1. monoclinic strontium cobalt ruthenium oxide (SrCoRuO₅) [C2/c], (100) face: r²SCAN surface energy 0.84 J/m2
2. tetragonal Hf₃SiO₈(103) surface [I4̄2m]: r²SCAN surface energy 1.63 J/m2
3. orthorhombic sodium tin sulfide (NaSn₂S₃) [Immm], (101) face: RPBE (remark: perhaps lowered by a distortion) surface energy 0.07 J/m2
4. CaNi6Ge4 [P-6m2], (10-11) surface, no spin: r²SCAN surface energy 1.40 J/m2
5. tetragonal CdBaAsF(103) surface [P4/nmm]: r2SCAN+rVV10 surface energy 0.77 J/m2
6. ZnV2O6 [Pbcn], (110) surface: r2SCAN+rVV10 surface energy 0.96 J/m2
7. tetragonal strontium calcium silver oxide (Sr₄Ca₁₁AgO₁₆) [I4/mmm], (001) face: r²SCAN surface energy 0.65 J/m2
8. Ti5MoN6 [C2/m], (10-1) surface: r²SCAN surface energy 1.38 J/m2
9. monoclinic titanium trisulphide(001) surface [P2₁/m]: r2SCAN+rVV10 surface energy 0.18 J/m2
10. orthorhombic intermetallic Sr₃Ni₂Al₉(031) surface [Immm], non-spin-polarized: r2SCAN+rVV10 (remark: perhaps lowered by a distortion) surface energy 1.00 J/m2
11. orthorhombic AgPTe(010) surface [Pnma]: r²SCAN surface energy 0.17 J/m2
12. tetragonal potassium strontium bismuth fluoride (KSr₂BiF₈) [I4/mmm], (111) face: r²SCAN surface energy 0.45 J/m2
13. V3SiC [Cmcm], (150) surface: r2SCAN+rVV10 surface energy 2.71 J/m2
14. beta-ZnP2 [P21/c], (210) surface: r²SCAN surface energy 0.70 J/m2
15. orthorhombic magnesium zinc telluride (MgZn₂Te₃) [Imm2], (010) face: r²SCAN surface energy 0.30 J/m2
16. cubic intermetallic HfNi₄Pd(110) surface [F4̄3m]: r²SCAN surface energy 2.40 J/m2
17. LiPd6Pb [Fm-3m], (110) surface: r²SCAN surface energy 1.35 J/m2
18. tetragonal intermetallic Ti₂Zn₃(210) surface [P4/m]: r²SCAN surface energy 1.73 J/m2
19. Ni3PtSi4 [P21/m], (001) surface, no spin: r²SCAN surface energy 1.73 J/m2
20. MgCaGeO₄ olivine(201) surface: r²SCAN surface energy 1.23 J/m2
21. TiNb2 [C2/m], (31-1) surface: r²SCAN surface energy 2.14 J/m2
22. monoclinic Tl₃BSe₃(011) surface [P2₁/m]: r²SCAN surface energy 0.12 J/m2
23. monoclinic hafnium tritelluride(102) surface [P2₁/m]: r2SCAN+D4 (remark: perhaps lowered by a distortion) surface energy 0.24 J/m2
24. NiSn [P63/mmc], (10-10) surface, no spin: r²SCAN surface energy 1.27 J/m2
25. ThPd2Si2 [I4/mmm], (112) surface: r²SCAN surface energy 1.50 J/m2
26. monoclinic potassium tin selenide (K₂Sn₂Se₅) [C2/c], (021) face: r2SCAN+rVV10 surface energy 0.27 J/m2
27. monoclinic tin sulfide (Sn₃S₄) [C2/m], (201) face: r2SCAN+rVV10 surface energy 0.22 J/m2
28. monoclinic intermetallic Hg₂InBi₅(110) surface [Cm]: r2SCAN+rVV10 surface energy 0.42 J/m2
29. cubic spinel cadmium dichromium tetraoxide(211) surface: r²SCAN (remark: may be polar) surface energy 1.87 J/m2
30. post-perovskite MgGeO3 [Cmcm], (130) surface: r²SCAN surface energy 1.19 J/m2
31. cubic ordered In₀.₂₅Al₀.₇₅P(331) surface [P4̄3m]: r²SCAN (remark: may be polar) surface energy 1.16 J/m2
32. orthorhombic Ca₃GeO(121) surface [Pnma]: r²SCAN surface energy 0.85 J/m2